formula	system	functional	average Ce–O bond distance for coordinated carboxy groups [Å]	average cerium–water bond length [Å]	count of donated hydrogen bonds to outer-sphere water	H-bond count with outer waters (solute as acceptor)
[Ce(C2H3O3)(H2O)7]²⁺(aq)	dodecahedral, doublet, ligand bound by 1 carboxyl O, protonated at alcohol O; ligand, in any protonation state: glycolate	B3LYP-D4/C-PCM with 12 explicit outer waters	2.442	2.583	10	3